Simulation summary

amorphous Ta2O5 surface bearing 4.7 OH groups per nm², ethanol adsorbed, in-plane cell area 1.27 nm² by r²SCAN+rVV10 (remark: one patch of a glass that a learned potential made; the slab has a lower form) -> shortest distance from the molecule's O to the surface's Ta 2.30 Å, shortest distance from the molecule's H to the surface's O 2.20 Å, net Bader charge of the adsorbed molecule 0.06 e